Crystal & Theory & Lowest exchange energy E$_{ex}$ with the second layer [eV] & E$_a$(O + H) [eV] & Forward activation energy of the OH + H step [eV] \\
\hline
Pt overlayer on Ru(0001) at a temperature of 250 °C and a pressure of 10000 Pa & RPBE & 0.93 & 0.73 & 0.31 \\